DFT results

Q: What does Stillinger-Weber (force field) give for a sheet of W2MoTe2SSe3?
A: The enthalpy of mixing from the two-dimensional end members W2MoS3Se3 and W2MoTe3Se3 of the same structure type is 28.70 meV per atom.